DFT results

Calculations on Ti3AlCo4 [Im-3m] with DFT (PBEsol) yield a magnetic moment per atom of 0.3 Bohr magnetons per atom.